Simulation summary

* bismuth(0001)/monolayer zirconium diselenide contact: r2SCAN+rVV10 ideal work of separation (unrelaxed) 0.329 J/m^2, equilibrium interlayer distance deq 3.116 Å, WF of the contact 4.221 eV, vacuum-level shift ΔE_vac upon sheet adsorption 0.876 eV
* osmium(0001)/monolayer h-BN contact: r2SCAN+rVV10 ideal work of separation (unrelaxed) 0.426 J/m^2, equilibrium interlayer distance deq 3.559 Å, WF of the contact 5.443 eV, vacuum-level shift ΔE_vac upon sheet adsorption -0.862 eV
* antimony(0001)/monolayer WSi2N4 contact: r2SCAN+rVV10 ideal work of separation (unrelaxed) 0.242 J/m^2, equilibrium interlayer distance deq 3.561 Å, WF of the contact 4.299 eV, vacuum-level shift ΔE_vac upon sheet adsorption -0.211 eV
* monolayer ZrNCl on NbSe2: r2SCAN+rVV10 ideal work of separation (unrelaxed) 0.235 J/m^2, equilibrium interlayer distance deq 3.374 Å, WF of the contact 5.778 eV, vacuum-level shift ΔE_vac upon sheet adsorption -0.138 eV